Simulation summary

Calculations on ScTiTaO6 (P42nm) with LAK (remark: doubtful: it includes the strain energy of another functional's geometry) yield an E_f of -3.51 eV per atom.
Calculations on In2Ga2P3As (R3m, No. 160) with PBEsol yield an E_f of -0.24 eV per atom.
With PBEsol, we obtain for Al4N2AsSb (P-42m) an E_f of -0.48 eV per atom.
Calculations on Au2AlBC2 (P-6m2, No. 187) with PBEsol yield an E_f of 0.92 eV per atom.
With MS2, we obtain for PbGa2O4 (Ama2, No. 40) (remark: doubtful: it includes the strain energy of another functional's geometry) an E_f of -1.56 eV per atom.
With LDA, we obtain for MgSn3O4 (Amm2, No. 38) (remark: doubtful: it includes the strain energy of another functional's geometry) an E_f of -1.77 eV per atom.
With LDA, we obtain for Sc2ZrNbAg4 (Pmm2, No. 25) an E_f of -0.06 eV per atom.
With PBE, we obtain for Hf4FeSb2 (I4/mcm, No. 140) an E_f of -0.46 eV per atom.
Calculations on BiTaF8 (Cmmm, No. 65) with PET-MAD-S 1.6+D3(BJ) (machine-learned potential) yield an E_f of -3.00 eV per atom.
Calculations on silver antimony telluride (AgSbTe2) (R-3m, No. 166) with PBEsol yield an E_f of -0.08 eV per atom. When AgSbTe2 (Fm-3m) is measured, the formation enthalpy is -44.5 kJ/mol, or -0.115 eV/atom (298 K, EMF).
With PBE, we obtain for Hf3P4 (I-43d, No. 220) (remark: doubtful: it includes the strain energy of another functional's geometry) an E_f of -1.03 eV per atom.
With optB88-vdW, we obtain for Cs2ZrWCl6 (P-3m1) an E_f of -1.65 eV per atom.
Calculations on In3AlO6 (R3) with LDA (remark: doubtful: it includes the strain energy of another functional's geometry) yield an E_f of -2.14 eV per atom.
Calculations on Mo3Ru3Al5 (Cm, No. 8) with PBE (remark: doubtful: it includes the strain energy of another functional's geometry) yield an E_f of -0.19 eV per atom.
Calculations on lithium trisulfide (Li2S3) (Cmc21, No. 36) with r2SCAN yield an E_f of -0.84 eV per atom.
Calculations on KLaTi2O6 (Amm2) with r2SCAN (remark: doubtful: it includes the strain energy of another functional's geometry) yield an E_f of -3.38 eV per atom.